* (01-12) delafossite silver indium oxide surface: r²SCAN adsorption energy of the undissociated H2 molecule with the r²SCAN meta-GGA -0.09 eV
* (010) NiCdSi2O6 surface (space group C2/c, #15): r²SCAN adsorption energy of the undissociated H2 molecule with the r²SCAN meta-GGA -0.11 eV
* (011) Sr3O2Te surface (space group Immm, #71): r²SCAN adsorption energy of the undissociated H2 molecule with the r²SCAN meta-GGA -0.09 eV
* Ca4TeO7 (space group P21), (001) surface: r²SCAN adsorption energy of the undissociated H2 molecule with the r²SCAN meta-GGA -0.11 eV
* (100) SnSrRb2O4 surface (space group I-4, #82): r²SCAN adsorption energy of the undissociated H2 molecule with the r²SCAN meta-GGA -0.16 eV
* (001) InPd24Cu7S14 surface (space group Cm, #8): r²SCAN adsorption energy of the undissociated H2 molecule with the r²SCAN meta-GGA -0.43 eV
* (001) TaTi2C3 surface (space group P4/nmm, #129): r²SCAN adsorption energy of the undissociated H2 molecule with the r²SCAN meta-GGA -0.06 eV
* (01-12) MoV4TiO9 surface (space group P-3, #147): r²SCAN adsorption energy of the undissociated H2 molecule with the r²SCAN meta-GGA -0.41 eV
* (10-10) Ga38As33 surface (space group P31m, #157): r²SCAN adsorption energy of the undissociated H2 molecule with the r²SCAN meta-GGA -0.08 eV
* (001) TaMgN2 surface (space group I41/amd, #141): r²SCAN adsorption energy of the undissociated H2 molecule with the r²SCAN meta-GGA -0.12 eV
* Rh2BiSb (space group P21/m), (001) surface: r²SCAN adsorption energy of the undissociated H2 molecule with the r²SCAN meta-GGA -0.20 eV
* (100) V4RhS8 surface (space group P-1, #2): r²SCAN adsorption energy of the undissociated H2 molecule with the r²SCAN meta-GGA -0.13 eV
* (001) Nb4N5 surface (space group I4/m, #87): r²SCAN adsorption energy of the undissociated H2 molecule with the r²SCAN meta-GGA -0.18 eV
* (112) CdPt2Ti surface (space group I4/mmm, #139): r²SCAN adsorption energy of the undissociated H2 molecule with the r²SCAN meta-GGA -0.30 eV
* HfSnO4 (space group P2/c), (111) surface: r²SCAN adsorption energy of the undissociated H2 molecule with the r²SCAN meta-GGA -0.21 eV
* (21-34) YLa3O6 surface (space group R-3, #148): r²SCAN adsorption energy of the undissociated H2 molecule with the r²SCAN meta-GGA -0.12 eV
* (-111) NbHfO3N surface (space group P-1, #2): r²SCAN adsorption energy of the undissociated H2 molecule with the r²SCAN meta-GGA -0.12 eV
* (0001) Mn5Si3-type Y5Si3 surface: r²SCAN adsorption energy of the undissociated H2 molecule with the r²SCAN meta-GGA -0.15 eV
* (103) Y2PbO2 surface (space group I4/mmm, #139): r²SCAN adsorption energy of the undissociated H2 molecule with the r²SCAN meta-GGA -0.16 eV
* (110) NiCaGe2 surface (space group Cmcm, #63): r²SCAN adsorption energy of the undissociated H2 molecule with the r²SCAN meta-GGA -0.11 eV
* (100) Hf7N8 surface (space group Fm-3m, #225): r²SCAN adsorption energy of the undissociated H2 molecule with the r²SCAN meta-GGA -0.15 eV
* Sr3SiO5 (space group P4/ncc), (101) surface: r²SCAN adsorption energy of the undissociated H2 molecule with the r²SCAN meta-GGA -0.16 eV
* (0001) MoY6O12 surface (space group R-3, #148): r²SCAN adsorption energy of the undissociated H2 molecule with the r²SCAN meta-GGA -0.10 eV
* (0001) SnZn4Cu3Ni2 surface (space group R3m, #160): r²SCAN adsorption energy of the undissociated H2 molecule with the r²SCAN meta-GGA -0.13 eV